LiOs2O6 (P321, no. 150)
functional: DFT (r2SCAN)
max. atomic moment: 0.39 Bohr magnetons
μ_0M_s: 0.00 T
magnitude of the spin polarization at the Fermi level: 0.00 %
energy of the lowest non-ferromagnetic order relative to the ferromagnetic state: -5 meV per magnetic atom

corundum-type Mg4Ta2O9, ion: Mn2+
functional: r2SCAN+U, scaled to measurement
r²SCAN+U emission energy Eem of Mn²⁺: 1.681 eV

stannite copper cadmium tin selenide
functional: r2SCAN+rVV10
elongation of the equilibrium crystal shape: 1
flatness of the Wulff construction: 1.378
percentage of total facet area from the dominant form in the equilibrium morphology: 25 %
weighted surface energy of the Wulff shape: 0.54 J m⁻²
formation energy of a 5 nm nanoparticle: -0.330 eV per atom
sphericity of the Wulff shape: 0.94

SrYF5 (C2/c, no. 15)
functional: r2SCAN+rVV10
formation enthalpy: -4.44 eV per atom